Calculated properties

## Hf1 O8 Si2 Zr1 (No. 82)
PBEsol+U results
effective mass of electrons: 6.19 mₑ

## Sn2SeTe, sheet, +3% biaxial strain in its plane
GLLB-SC results
effective mass of electrons: 0.14 mₑ

## epsilon-lutetium sulfide, under uniaxial strain of +2% in the [11-20] direction
rSCAN results
remark: doubtful
effective mass of electrons: 0.94 mₑ

## CaGa4O7 (C2/c), -1% biaxial strain in the (001) plane
PBE+D3 results
effective mass of electrons: 0.36 mₑ